Calculations on the gas-phase ion-pair formation e⁻ + SO(OH) → S(OH)⁺ + O⁻ + e⁻ with ωB97M-V//ωB97X-D3(BJ) (remark: not checked against measurements) yield a thermochemical threshold energy at 0 K of 12.91 eV.

With r2SCAN+rVV10, we obtain for a free-standing (001) film of 4 cation layers cut from polar orthorhombic (Pca21) ZrO2 (polar axis c, with 2 × (O replaced by 2 F) on each face per 27 Å² cell, faces named by its polarization as cut) (remark: not checked against measurements; the film left that phase as it relaxed, and what it became depends on the search) an effective coordination number in cation layer 1 (counted from the polarization's positive face) of 6.9, an effective coordination number in cation layer 2 (counted from the polarization's positive face) of 6.7, an effective coordination number in cation layer 3 (counted from the polarization's positive face) of 6.7 and an effective coordination number in cation layer 4 (counted from the polarization's positive face) of 6.9.